Compound	Space group	Method	Result
NaBiCu2F8	I422	r2SCAN	electron density-of-states effective mass 19 m₀; 300 K effective density of conduction-band states NC 2.1e+21 cm⁻³; splitting between the lowest CB and the next like-spin CB 0.00 eV; mh 42 m₀; mdh* 18 m₀; effective density of states at the valence band edge at 300 K 2e+21 cm⁻³
Y2MgSi2	No. 127	r2SCAN	Vzz(Si) -2.67 ×10²¹ V/m²; Si quadrupolar asymmetry parameter ηQ 0.80
TiTa2Si6	C222	r2SCAN	computed band gap including spin-orbit coupling 0.00 eV
Cs2KRhF6	Fm-3m	r2SCAN	rate of change of the band gap with pressure 35.7 meV/GPa; computed change in band gap per unit volumetric strain -1.45 eV; computed V(∂Eg^dir/∂V) -1.45 eV; modulus of hydrostatic compression 40.8 GPa
ScGe	No. 63	r2SCAN	Vzz(Sc) -0.44 ×10²¹ V/m²; Sc quadrupolar asymmetry parameter ηQ 0.01; Sc quadrupolar coupling magnitude 2.36 MHz; max. NQR freq. (Sc) 0.505 MHz; Vzz(Ge) -8.62 ×10²¹ V/m²; Ge quadrupolar asymmetry parameter ηQ 0.06
Na2NiF4	Pbca	r2SCAN+U	Vzz(Na) 0.47 ×10²¹ V/m²; Na quadrupolar asymmetry parameter ηQ 0.31; Na quadrupolar coupling magnitude 1.18 MHz; max. NQR freq. (Na) 0.599 MHz; Vzz(Ni) -3.81 ×10²¹ V/m²; Ni quadrupolar asymmetry parameter ηQ 0.07
La2AcSb3	No. 71	r2SCAN+rVV10	closest La–Sb contact distance 3.26 angstrom; closest Ac–Sb contact distance 3.31 angstrom
Ba2Te2S5	No. 2	r2SCAN+rVV10	formation energy -1.10 eV per atom